r2SCAN+rVV10 run on initially bare monoclinic WO3(001), after adsorbing 2.8 HCl per nm², 1.08 nm² cell (remark: from a provisional projection) finished: ⟨ICOHP⟩ of intact W–O back bonds, before modification, surface W sites taking up 1 added Cl = -7.01 eV, mean ICOHP of remaining tungsten–oxygen back bonds after the modification at surface W attached to 1 added Cl = -7.02 eV